DFT results

1. orthorhombic RaTi2O5 [Pnma, #62]: r2SCANh high-frequency dielectric constant ε∞ 4.14, lowest zone-center optical phonon frequency 54 1/cm, highest zone-centre vibrational frequency including the LO shift 926 1/cm
2. rhombohedral ZnGa4As4S [R3m, #160]: HSE06 with spin-orbit coupling where it matters, at 300 K HSE06 hole DOS mass 0.46 m_0
3. tetragonal MnPd4 [I4/m, #87]: r2SCAN+DMFT at 600 K with a fixed double counting relative change in resistivity for a tenfold reduction in the assumed scattering rate 75 %
4. layered hexagonal MgMoN2: HSEsol heat of formation -1.06 eV/atom
5. tetragonal Ti2NbSn [P42/mmc, #131]: r2SCAN meta-GGA ωp,mid/ωp,max (principal values) 0.96, flat-surface absorptance averaged over the solar spectrum 41 %, daylight transmittance at a film thickness of 10 nm 24 %, localised surface plasmon Q factor (−ε1/ε2) for 633 nm light 0.16, reflectance at 633 nm 58 %, reflectivity difference ΔR between polarisations at λ = 633 nm 12 points
6. O3-NaScO2 [R-3m]: r2SCAN meta-GGA shear modulus 80 GPa, Young's modulus of elasticity 194 GPa
7. monoclinic SrMgPd [P21/c, #14]: r2SCAN meta-GGA V/N 25.6 Å³/atom
8. cubic RuZn6 [Fm-3m, #225]: r2SCAN meta-GGA theoretical E_gap 0.00 eV
9. orthorhombic Sc2SbSe [Pmmn, #59]: r2SCAN, from the optical spectrum plasma frequency of the Drude term 3.29 eV
10. tetragonal In4AsP3 [I-42m, #121]: r2SCAN+rVV10 shear modulus 32 GPa, Young's modulus of elasticity 84 GPa
11. monoclinic palladium selenate (PdSeO4) [C2/c, #15]: G₀W₀@r2SCAN theoretical smallest direct gap from G₀W₀, neglecting the electron–hole interaction 3.73 eV
12. tetragonal AgMg2AlSe4 [I-42m, #121]: r2SCAN+rVV10 V/N 25.2 Å³/atom
13. Hg2SnSe4 [I-4]: HSE06 with spin-orbit coupling where it matters, at 300 K HSE06 electron DOS mass 0.10 m_0
14. orthorhombic InAl4Sb5 [Imm2, #44]: r2SCAN+rVV10 r2SCAN Boltzmann-transport lattice thermal conductivity κl along the best-conducting direction at 300 K 23.66 W/mK
15. rhombohedral Mg2TeSe [R3m, #160]: a fit to the RPA's screening (on r2SCAN's bands) screening wavenumber 1.11 Å⁻¹
16. orthorhombic Tc2Si [Pnma, #62]: r2SCAN meta-GGA shear modulus 90 GPa, Young's modulus of elasticity 240 GPa
17. Hf3O [R-3c]: r2SCAN meta-GGA ωp,mid/ωp,max (principal values) 0.66, flat-surface absorptance averaged over the solar spectrum 47 %, daylight transmittance at a film thickness of 200 nm 0.00 %, localised surface plasmon Q factor (−ε1/ε2) for 555 nm light 0.00, reflectance at 555 nm 45 %, reflectivity difference ΔR between polarisations at λ = 555 nm 7 points
18. V6MnGe [Pm-3]: r2SCAN meta-GGA shear modulus 102 GPa, Young's modulus of elasticity 254 GPa
19. orthorhombic SrAg [Cmcm, #63]: r2SCAN meta-GGA bulk modulus B0 30 GPa
20. rhombohedral MgCoTi(PO4)3 [R3c, #161]: r2SCAN+U total magnetic moment per atom 0.00 μB/atom
21. orthorhombic In3AsS2 [Immm, #71]: r2SCAN+rVV10 heat of formation -0.51 eV/atom
22. Ir7Pt [R-3m]: r2SCAN+rVV10 imaginary part of the interband dielectric function averaged over 800–2500 nm 66.3, ⟨σ_abs⟩/V over the 700–1350 nm band for a small sphere in H₂O 1.7 μm² per μm³, ⟨σ_abs⟩/V over the 400–700 nm band for a small sphere in H₂O 7.3 μm² per μm³
23. tetragonal In2SiTe(102) surface [I-42d, #122]: r2SCAN+rVV10 E_surf 0.67 J/m2
24. monoclinic Sm2MnTiO6 [P21/c, #14]: r2SCAN+U shear modulus 77 GPa, Young's modulus of elasticity 201 GPa
25. rhombohedral Cd4ZnO5 [R3m, #160]: TASK theoretical difference between the minimum direct gap and the fundamental gap with the TASK functional 0.00 eV
26. tetragonal CaPt2Zn4 [P42/mnm, #136]: r2SCAN meta-GGA signed spin polarisation of the current (majority +, minority −) 0.00 %, lowest Drude plasma frequency in any crystal direction 5.30 eV, maximum directional plasma frequency ωp,max 6.90 eV, resistivity–mean free path product 13.4 10⁻¹⁶ Ω m², minimum ρλ over the transport axes 9.7 10⁻¹⁶ Ω m², resistivity scaling figure of merit ρ0 × λ (worst axis) 16.4 10⁻¹⁶ Ω m²
27. hexagonal FeAl6Ge2 [P-62m, #189]: r2SCAN meta-GGA (remark: the magnetic order is undecided) maximum on-site magnetic moment 1.01 μB, saturation magnetisation μ_0M_s 0.00 T, Fermi-level spin polarization magnitude 0.00 %, energy of the lowest non-ferromagnetic order relative to the ferromagnetic state -3 meV per magnetic atom
28. rhombohedral Bi2SeS2 [R3m, #160]: r2SCAN+rVV10 density 6.88 g/cm³, energy above the lowest-energy combination of other phases 17 meV atom⁻¹, cohesive energy per atom 3.22 eV/atom
29. cubic Cu3TiTe4(100) surface [P-43m, #215]: DFT (PBEsol) E_surf 0.46 J/m2
30. cubic Ca4Nb6O19 [I23, #197]: r2SCAN+rVV10 density 4.35 g/cm³, energy above the lowest-energy combination of other phases 135 meV atom⁻¹, cohesive energy per atom 6.62 eV/atom
31. trigonal Zr4AsTe5 [P3m1, #156]: r2SCAN+rVV10 (remark: the magnetic order is undecided) total magnetic moment per atom 0.00 μB/atom
32. Li2TiGeO5 [P4/nmm]: r2SCAN meta-GGA heat of formation -2.53 eV/atom